Computed values

Formula, Space group, Method, Remark, K/μ, Longitudinal speed of sound [km/s], v_t [km/s], Debye velocity [km/s], T_D [K], Minimum lattice thermal conductivity [W m-1 K-1]
Sc2Mn3Al, C2, r2SCAN, "metallic, and in good metals electrons carry most of the heat", 1.21, 5.81, 3.64, 4.01, 459, 1.1
Ti2V2Ru, I4/mmm, r2SCAN, "metallic, and in good metals electrons carry most of the heat", 1.83, 6.18, 3.48, 3.87, 469, 1.2
LaCu4P3, P4/mmm, r2SCAN, "metallic, and in good metals electrons carry most of the heat", 2.40, 5.15, 2.67, 2.99, 354, 0.93
TiV5C4, C2/m, r2SCAN, "metallic, and in good metals electrons carry most of the heat", 2.04, 8.32, 4.53, 5.05, 687, 2.0